Simulation summary

With r²SCAN, we obtain for WMn2 (P6_3/mmc, No. 194) a shortest Mn–Mn bond length of 2.32 angstrom and a shortest W–W bond length of 2.79 angstrom.
With r2SCAN+rVV10, we obtain for C20H10O18Sm2 (P-1, No. 2) a shortest H–O distance of 0.96 angstrom, a shortest H–C distance of 1.08 angstrom, a shortest C–O distance of 1.23 angstrom, a shortest C–C bond length of 1.39 angstrom and a shortest Sm–O distance of 2.34 angstrom.